{"compound": "bare Mo(110) surface", "system": "surface Mo atom (bonded to 10 Mo, and to C and Si of the adsorbate; 0.2 Å above the adsorbate-free surface's top heavy atom; one of 2 alike) beside reacted SiMe3F (split into C2H6FSi (on Mo) and CH3 (on Mo)), areal coverage of 0.89 per square nanometer", "method": "r2SCAN on r2SCAN+rVV10 geometries", "remark": "other products may be lower", "Mo Bader charge (ground state) [e]": 0.27, "Mo Bader charge (core-hole state, incl. hole charge) [e]": -0.21, "range of initial-state Mo 3d5/2 core-level shifts among like atoms (max − min) [eV]": 0.06}